CF on Ru(0001) by rev-vdW-DF2 → net Bader charge on the adsorbate -0.51 e, work function change on adsorption (one adsorbate per 1.02 nm²) 0.15 eV, highest harmonic wavenumber of the adsorbate 1073 cm-1
dissociation of adsorbed cyclo[CH2CHCHCHCHCH] into adsorbed C6H6 and H on the Rh(211) surface by optB88-vdW//rev-vdW-DF2 (remark: not checked against measurements) → reaction energy (each species adsorbed separately) -0.55 eV
Si0.5Ge0.5(001)-(2×1) with H background coverage around the reaction site, reaction SiHCl3(g) → SiHCl2* + Cl* (dissociative adsorption) at the two atoms of one dimer (bare Si and bare Si), 2.46 nm² cell by ωB97M-V//r²SCAN+rVV10 (remark: r2SCAN+rVV10 missed its lab check on barriers; one random arrangement of the alloy) → activation barrier (from the adsorbed state) 0.26 eV, transition-state energy (relative to the separated reactants) -0.26 eV, reverse barrier 2.35 eV, overall barrier (largest rise from any state to a later one) 0.26 eV
isolated La atom dissolved interstitially in a-C:H (H atomic fraction 36%), charge 0, mean over cells' lowest sites by HSE06 on r²SCAN geometries (remark: not checked against measurements; the glass is a bond-switching model; the glass settled further in some cells) → solution energy (against a free La atom) -3.22 eV
a-InGaZnO (In:Ga:Zn = 2:1:1), O atom (bonded to 1 In, 1 Ga and 2 Zn; 2.81 Å from the defect) at an O vacancy holding one H (charge +1; as H on metal; the missing O was bonded to 2 In and 2 Zn; nearest metals Zn at 2.0 Å, In at 2.2 Å, In at 2.2 Å, Zn at 2.5 Å and Zn at 3.5 Å) by HSE06 on r²SCAN geometries (remark: such values missed their lab check; a learned potential made the glass; the sign means little, as η is near 1) → quadrupole coupling C_Q of ¹⁷O -1.96 MHz
[MoO2(C2H2O3)(OH)(H2O)]⁻ anion in water, distorted octahedral, singlet, ligand bound by 1 alcohol O and 1 carboxyl O; ligand, in any protonation state: glycolate by B3LYP-D4/C-PCM with no outer waters → bond length from Mo to the ligand's alcohol O 1.936 Å, bond length from Mo to the ligand's carboxyl O 2.190 Å, shortest bond length from Mo to oxo 1.714 Å, longest bond length from Mo to oxo 1.719 Å, bond length from Mo to hydroxide 1.933 Å, bond length from Mo to water 2.550 Å
antipolar Pbca phase of HfO2, clamped to the polar phase's (111) plane at +2% biaxial strain, in its own lowest orientation by r2SCAN meta-GGA (remark: not checked against measurements) → calculated band gap 4.7 eV
oxygen interstitial (O_i) in amorphous In-Zn oxide with In:Zn = 5:1, at a site where it rests at charge 0 as a peroxide ion, with O bonded to In at 2.19 Å, In at 2.20 Å, In at 2.64 Å, and O bonded to In at 2.13 Å, In at 2.29 Å, Fermi level at the conduction band minimum, against ½O2 by r2SCAN meta-GGA (remark: a learned potential made the glass; not checked against measurements, and a related check on crystals missed; one site in one model; includes a lasting rearrangement of the glass) → formation energy (charge 0) 0.55 eV
O at the Σ11 (332)[1-10] symmetric tilt grain boundary in fcc Cu, one solute atom per 1.20 nm² by r2SCAN meta-GGA (remark: only its sign was checked against measurements) → Rice-Wang change in the work of separation per solute atom (negative if embrittling) (solute left where the cleavage finds it) -0.86 eV, change in the work of separation per area (solute left where the cleavage finds it) -0.11 J/m²
an antiparallel bilayer of HfS2 midway between AbC AcB and AbC BaC stacking, at +2% biaxial strain, sites lettered from the bottom, anions in capitals by optB86b-vdW (remark: not checked against measurements; sensitive to the choice of valence shells) → energy relative to AbC AcB stacking 12.30 meV per unit cell, interlayer spacing between the facing atomic planes 3.117 Å
low-density amorphous InGaZnO4 (5.24 g/cm³), O atom (bonded to 1 In and 2 Zn; 3.61 Å from the defect) at an O vacancy (charge +2; the missing O was bonded to 1 Ga and 3 Zn; nearest metals Zn at 1.8 Å, Ga at 2.0 Å, Zn at 2.8 Å, Zn at 2.8 Å and In at 3.5 Å) by r2SCAN meta-GGA (remark: such values missed their lab check; a learned potential made the glass; includes a lasting rearrangement of the glass) → quadrupole coupling C_Q of ¹⁷O 3.40 MHz, field-gradient asymmetry η 0.37
wurtzite ZnO, (0001) film at +1% biaxial strain by DFT-LDA (remark: not checked against measurements) → static permittivity perpendicular to c (at fixed strain) 9.56, static permittivity along c (at fixed strain) 10.34
amorphous Ga2O3, Ga atom (bonded to 4 O; 3.80 Å from the defect) at an O vacancy (charge 0; the missing O was bonded to 2 Ga; nearest metals Ga at 1.3 Å, Ga at 1.6 Å, Ga at 3.0 Å, Ga at 3.5 Å and Ga at 3.7 Å) by r2SCAN meta-GGA (remark: such values missed their lab check; a learned potential made the glass; includes a lasting rearrangement of the glass; the sign means little, as η is near 1) → quadrupole coupling C_Q of ⁷¹Ga -20.1 MHz, field-gradient asymmetry η 0.99
CoSi2, [11-2]-oriented open step edge on the (111) face, fluorite structure, unreconstructed, terrace ending in a whole Si-Co-Si layer, one layer high, from the vicinal (375) surface with terraces 9.4 Å wide, lowest-energy edge termination in PBEsol at midway chemical potentials, whose least coordinated atom is Si with 5 neighbours, with 1 more Si atom per period than the crystal and its terraces would have by DFT (PBEsol) → lowering of the step energy by relaxation (per period) 148 meV, number of missing neighbours per period (within 2.76 Å, beyond the terraces') 4, step period 6.51 Å, step height 3.07 Å
TiSi2 (Fddd, #70), free-standing (001) nanofilm (thickness 1.7 nm), with a the shortest axis and c the longest, 8 atomic layers, with 5.1 H atoms/nm² adsorbed in an ordered layer on the top face by r2SCAN meta-GGA (remark: not checked against measurements) → adsorption energy per H atom (against ½ H2, negative if bound, without zero-point energy) -0.15 eV
tetragonal (P42/nmc) Hf0.5Zr0.5O2 with Al on 6.25% of the cation sites, Y on 6.25% of the cation sites and compensating vacancies on 3.12% of the O sites, stress-free, one quasi-random Hf14Zr14Al2Y2O62 cell by r²SCAN+rVV10 (remark: the tetragonal cell is distorted, and is tetragonal only on average) → effective coordination number of Al 4.2, mean bond length of Al 1.827 Å, effective coordination number of Hf 6.7, mean bond length of Hf 2.133 Å, effective coordination number of Zr 6.5, mean bond length of Zr 2.142 Å
gas-phase reaction Se(OEt)2 → Se(OH)(OEt) + C2H4 by ωB97M-V//PBE0-D3(BJ) (remark: not checked against measurements) → reaction enthalpy at 298 K 66.5 kJ/mol, Gibbs energy of reaction at 298 K and 1 bar 18 kJ/mol, Gibbs energy of reaction at 500 K and 1 bar -17 kJ/mol, Gibbs energy of reaction at 700 K and 1 bar -52 kJ/mol
4H-SiC, complex formed by a N substitutional on C and a B substitutional on C, 4H polytype, charge +1, spin 1/2, on the hexagonal site of C and the quasi-cubic site of C, about C1 symmetry, nucleus: Si with 2 C at 1.87 Å, 1 N at 1.91 Å and 1 B at 1.92 Å, 1.92 Å from the atom with the most spin by HSE06 hybrid DFT (remark: the isotropic part lacks core polarization) → principal ²⁹Si hyperfine value (smallest in size) 19.2 MHz, principal ²⁹Si hyperfine value (middle in size) 21.0 MHz, principal ²⁹Si hyperfine value (largest in size) 22.1 MHz
β-Si3N4 (P63/m, #176), H in an interstitial position, charge +1, no free-carrier scattering, 1e20 defects/cm³, averaged over directions by PBEsol (partly with r²SCAN force constants) + T-matrix and Boltzmann transport (remark: the same calculation in r2SCAN missed its lab check on dopants that give free carriers; the defect's scattering is probably a little low; this method makes the pure crystal's conductivity far too high) → lattice thermal conductivity at 300 K (with only the defect's force-constant change, as if it had no mass) 141 W/(m K)
reaction MoCl4* + Al* → MoCl3* + AlCl* on the Mo(110) surface by harmonic transition-state theory on r²SCAN+rVV10//rev-vdW-DF2 (remark: the same calculation in rev-vdW-DF2 missed its lab check on barriers; the saddle is only one stage's, and another may be higher; DFT didn't follow the whole path) → log10 of the forward rate constant in s⁻¹ (200 °C, per site at unit coverages) 5.9, log10 of the forward rate constant in s⁻¹ (300 °C, per site at unit coverages) 7.1, log10 of the forward rate constant in s⁻¹ (400 °C, per site at unit coverages) 8.0, log10 of the backward rate constant in s⁻¹ (300 °C, per site at unit coverages) 11.6
2H-WSe2 (P63/mmc) with N on 1.56% of the Se sites (5.0×10²⁰ cm⁻³), bulk layered crystal, periodic array of neutral dopants, at the undoped r2SCAN+rVV10 lattice by r²SCAN+rVV10 (remark: not checked against measurements) → mean linear lattice strain if the cell were freed -0.140 %, lattice strain along c if the cell were freed -0.121 %, lattice strain perpendicular to c if the cell were freed -0.149 %, linear lattice strain per dopant density -2.78 Å³, calculated change in the band gap from the dopants' lattice strain alone -0.004 eV
a-InGaZnO (In:Ga:Zn = 1:2:1), O atom (bonded to 3 Ga; 3.54 Å from the defect) at an O vacancy holding one H (charge -1; as H on metal; the missing O was bonded to 2 In and 1 Ga; nearest metals Ga at 1.6 Å, In at 1.9 Å, In at 2.3 Å, In at 3.2 Å and Zn at 3.3 Å) by LAK on r²SCAN geometries (remark: such values missed their lab check; a learned potential made the glass; metals trap two of the electrons, and in HSE06 such forms are almost never as stable as charge +1) → quadrupole coupling C_Q of ¹⁷O 5.17 MHz
oxygen vacancy near the a-Al2O3/a-InGaZn4O7 interface, 0.4 Å into the amorphous Al2O3 from interface 2, at a site bonded to 2 Al + 1 In, Fermi level at the VBM of amorphous InGaZn4O7, against O2 molecules by HSE06 hybrid DFT (remark: one site in one model; a nearby site is lower; a lower state of another sort isn't counted; includes a wider rearrangement of the stack; not converged with the cell's size; an unsure charge correction; a lower structure may be missing; not checked against measurements) → formation energy (charge +2) -0.90 eV
gas-phase ion-pair formation e⁻ + AsH(vinyl) → AsH⁻ + C2H3⁺ + e⁻ by B2GP-PLYP-D3(BJ)//ωB97X-D3(BJ) (remark: not checked against measurements) → thermochemical threshold energy at 0 K 10.59 eV